Task: estimate the ωB97M-V/SMD//B3LYP-D4 with no outer waters result for aqueous [Ru(NH3)3(H2O)4]⁴⁺ (capped trigonal prismatic, singlet).
Answer: lowest Wiberg bond order from Ru to ammonia 0.56, max WBI(Ru-NH3) 0.65, Ru–Ow Wiberg bond index (min) 0.30 and max. WBI(Ru–OH2) 0.40